Calculated properties

AgAl3As2Se2 (space group P-4m2) by AFQMC on the volume (against r²SCAN) => relative AFQMC correction to the equilibrium volume -0.5 %
Co2HfSi2 (space group No. 139) by r²SCAN => bulk modulus B0 207 GPa